Compound, Symmetry, Method, Formation energy [eV/atom]
Cs7Au4At, "Cm, monoclinic", r²SCAN, -0.46
Pt4AgZn8, Pmm2, r²SCAN, -0.38
C8H19N3O2SSn2, "P-1, triclinic", r2SCAN+rVV10, -0.22
Sr2RhAg, "Amm2, orthorhombic", r²SCAN, -0.22
BaMgO2, Cmcm, r²SCAN, -2.79
Ag2In2Te3S, "C2, monoclinic", r2SCAN+rVV10, -0.37
Sr3Al2Sn3, Cmcm, r²SCAN, -0.55
Ba4RhAgZn2, P-6m2, r2SCAN+rVV10, -0.25
MgPd4Te, "Amm2, orthorhombic", r²SCAN, -0.42
YAgS2, "Pnma, orthorhombic", r²SCAN, -1.52
La3Mg2Ag, "P4/mmm, tetragonal", r²SCAN, -0.17
Fe2CoPdPt4, "P4mm, tetragonal", r²SCAN, -0.24